Computed values

1. Pbcn Hf<sub>0.5</sub>Zr<sub>0.5</sub>O<sub>2</sub> (111) slab in vacuum (5 cation layers), indices in the a, b, c = 4.9, 5.7, 5.2 Å setting, Hf/Zr alternating plane by plane, after adsorption of 1 HF per side per 48 Å² cell: r²SCAN+rVV10 (remark: not checked against measurements; it may have no barrier to the lower form; sensitive to the arrangement of H; only metastable; the k-mesh can miss a band edge) electron affinity (EA) from the bulk conduction band minimum, higher-vacuum-level face 2.87 eV, bulk-referenced electron affinity (lower-vacuum-level side) 2.78 eV